First-principles data

* monoclinic KSb in No. 14, Sn dopant on a Sb site, Wyck. 4e, frac. coords [0.32, 0.17, 0.62]: r2SCAN+rVV10 with HSE06 band edges unpaired electrons (charge +1) 0.00, unpaired electrons (charge 0) 1, unpaired electrons (charge -1) 0.00
* chalcopyrite CuInS2 in I-42d, Sn on In's site: r2SCAN with HSE06 band edges unpaired electrons (charge +1) 0.00, unpaired electrons (charge 0) 1
* monoclinic LiTiF5 in No. 15, Ga dopant on a Ti site: r2SCAN with HSE06 band edges (remark: further charges may be stable) unpaired electrons (charge 0) 1, unpaired electrons (charge -1) 0.00
* monoclinic CsKZrS3 in No. 15, Nb dopant on a Zr site: r2SCAN+rVV10 with HSE06 band edges unpaired electrons (charge +1) 0.00, unpaired electrons (charge 0) 1, unpaired electrons (charge -1) 2
* tetragonal Ag4SiO4 in No. 86, Si monovacancy: r2SCAN with HSE06 band edges (remark: further charges may be stable) unpaired electrons (charge +1) 1, unpaired electrons (charge -2) 0.00, unpaired electrons (charge -3) 1
* wurtzite ZnTe in P63mc, Cu on Zn's site: r2SCAN+rVV10 with HSE06 band edges unpaired electrons (charge 0) 1, unpaired electrons (charge -1) 0.00
* orthorhombic CsLiHgS2 in No. 67, N dopant on a S site: r2SCAN+rVV10 with HSE06 band edges unpaired electrons (charge +2) 1, unpaired electrons (charge +1) 0.00, unpaired electrons (charge 0) 1, unpaired electrons (charge -1) 0.00
* sulvanite Cu3VS4, Fe dopant on a Cu site: r2SCAN with HSE06 band edges unpaired electrons (charge +1) 4, unpaired electrons (charge 0) 3, unpaired electrons (charge -1) 2